1. silicon dangling bond back-bonded to three N atoms with an S atom added, near the interface of SiO2 on Si3N4, depth in a-Si3N4 = 6.8 Å, relative to interface 1: HSE (remark: one site in one model; a metastable level; a lower structure may be missing; the passivant also bonds to other atoms; its rebonding leaves an atom further out short of a bond; this method missed its lab check) (+1/0) charge transition level above the a-Si3N4 VBM 2.63 eV, (0/-1) charge transition level above the a-Si3N4 VBM 1.90 eV